ZrTi2TaN4 [P2/m] | r²SCAN | unscreened plasma energy of free electrons 7.92 eV | least unscreened plasma energy over polarisations 7.82 eV | lowest plasmon 15.62 eV | plasmonic quality −ε1/ε2 at 633 nm 4.4 | sunlight absorbed by an opaque piece 16 % | daylight through a 10 nm film 57 %